Computed values

crystal & symmetry & case & functional & remark & result \\
\hline
ZnBeSe$_{2}$ & #122 & neutral missing selenium atom & DFT-r2SCAN & - & change of the net moment by a vacancy 0.00 μB \\
BiCoS & #198 & - & r2SCAN+rVV10 & - & bulk modulus 115 GPa \\
MgCdTi$_{2}$O$_{6}$ & #146 & - & DFT-HSE06 & - & volume 10.9 Å³/atom \\
AuSc3O6 & P-1 & - & DFT-r2SCAN & - & bulk modulus 181 GPa \\
La7InAl7VO24 & P1 & - & r2SCANh & the magnetic order is undecided & net moment 0.05 μB/atom \\
Na$_{12}$Co$_{4}$NbO$_{4}$(CO$_{3}$)$_{4}$(PO$_{4}$)$_{3}$ & #1 & - & r2SCAN+U & - & volume 11.9 Å³/atom \\
CuAl$_{3}$As$_{2}$Se$_{2}$ & #115 & - & r2SCAN+rVV10 & - & shear modulus 37 GPa; Young's modulus 95 GPa \\
(10$\bar{1}$2) Ti$_{2}$MnFe$_{3}$ surface & #194 & - & DFT-r2SCAN & - & work function 3.79 eV \\
Hf$_{6}$Ni$_{16}$Ge$_{7}$ & #225 & - & DFT-r2SCAN & - & bulk modulus 199 GPa \\
K$_{2}$Ag$_{2}$SnSe$_{4}$ & #13 & neutral missing selenium atom, selenium chemical potential at its upper limit & r2SCAN+rVV10 & - & defect formation energy 1.38 eV \\
Ge$_{4}$Se$_{9}$ & #29 & germanium-site indium & the study of a defect (r2SCAN+rVV10, along one configuration coordinate) & - & width of the defect's emission band at half its height, at 300 K 0.39 eV; defect's Huang-Rhys factor 31.7 \\
LiIn$_{7}$Si$_{4}$F$_{24}$ & #215 & - & PBE0 & - & density 3.73 g/cm³; energy above competing phases 48 meV/atom \\
Ca$_{47}$TiSn$_{16}$O$_{16}$ & #139 & - & DFT-r2SCAN & - & net moment 0.00 μB/atom \\
Ca$_{7}$MgPd$_{8}$Te$_{8}$O$_{48}$ & #147 & - & r2SCANh & - & energy of formation -1.47 eV/atom \\
TiRh$_{4}$In$_{3}$ & #139 & - & DFT-r2SCAN & - & density 10.44 g/cm³; energy above competing phases 1 meV/atom; cohesive energy 4.85 eV/atom; states at Fermi level 0.47 per eV per atom \\
Cu$_{2}$HgO$_{4}$ & #88 & - & r2SCAN+rVV10 & - & net moment 0.00 μB/atom \\